Simulation summary

- ordered HgS₀.₅Te₀.₅ (space group P-4m2), (001) in-plane biaxial strain of +1%: PBEsol+D3(BJ) volume 29.0 Å^3/atom